DFT-LDA gives ordered Ge0.25Si0.75 (space group Pmmn) ((001) biaxial strain, ε∥ = +3%, ε⊥ = 0) a strain energy per atom of 22.41 meV/atom and a mean in-plane stress (negative in compression) of 5.565 GPa.
SevenNet-0 (machine-learned potential) predicts that Co3PtN (space group Pm-3m) (biaxially strained by +1% in the (001) plane) has a strain energy per atom of 2.493 meV/atom and a mean in-plane stress (negative in compression) of 3.706 GPa.
PET-MAD-S 1.6 (machine-learned potential) gives SnGe5S2Te4 (space group Cm) (+2% uniaxial strain along [100], other dimensions held) a strain energy per atom of 2.359 meV/atom and a σ (uniaxial, tension positive) of 1.239 GPa.
MACE-MPA-0 (machine-learned potential) gives chalcopyrite cadmium silicon arsenide (space group I-42d) ([110]–[001] shear strain: +4.5%) a strain energy per atom of 5.127 meV/atom and a stress in shear of 1.464 GPa.
PET-OMat-S+D3(BJ) (machine-learned potential) gives kawazulite (Bi2Te2Se) (under uniaxial strain of +3% in the [1-100] direction) a strain energy per atom of 3.911 meV/atom and a σ (uniaxial, tension positive) of 1.363 GPa.
DFT-LDA gives K2AgSbO4 (space group I-4) ((001) biaxial strain, ε∥ = +2%, ε⊥ = 0) a strain energy per atom of 5.563 meV/atom and a mean in-plane stress (negative in compression) of 2.469 GPa.
PET-MAD-S 1.6+D3(BJ) (machine-learned potential) predicts that LaFBr2 (space group P63/mmc) (under uniaxial strain of +0.75% in the [11-20] direction) has a strain energy per atom of 0.338 meV/atom and a σ (uniaxial, tension positive) of 0.561 GPa.
optPBE-vdW gives tin telluride (space group R-3m) (biaxially strained by +1.5% in the (0001) plane) a strain energy per atom of 2.927 meV/atom and a mean in-plane stress (negative in compression) of 0.861 GPa.
rSCAN predicts that CsAcF4 (space group P4/mmm) (under uniaxial strain of +1% in the [001] direction) has a strain energy per atom of 0.251 meV/atom and a σ (uniaxial, tension positive) of 0.656 GPa.
MACE-MPA-0 (machine-learned potential) predicts that SrPtO3 (space group Imma) (biaxially strained by -2% in the (100) plane) has a strain energy per atom of 8.430 meV/atom and a mean in-plane stress (negative in compression) of -5.210 GPa.
PET-OMat-S (machine-learned potential) gives Ta2W2MoN5 (space group P3m1) (+2.4% uniaxial deformation along [0001], cell otherwise fixed) a strain energy per atom of 10.53 meV/atom and a σ (uniaxial, tension positive) of 12.75 GPa.
r²SCAN gives AlB2N2P (space group I-4m2) (+3% uniaxial deformation along [110], cell otherwise fixed) a strain energy per atom of 9.674 meV/atom and a σ (uniaxial, tension positive) of 11.31 GPa.